First-principles data

We ran r2SCAN+rVV10 on the etch step *GaCl + Cl2(g) → *GaCl-Cl + Cl (on 1 P), where Cl is shared with Ga (Cl2 splitting its Cl-Cl bond; once the site has reacted with 1 Cl2) on clean (110) facet of GaP (in-plane cell area of 1.25 nm²) (remark: the molecule first splits at other atoms; the saddle covers only a later part of the step; charges from the smooth valence density) and found that its Bader charge of the reacting Ga atom at the transition state is 1.18 e and its Bader charge of the reacting P atom at the transition state is -0.03 e.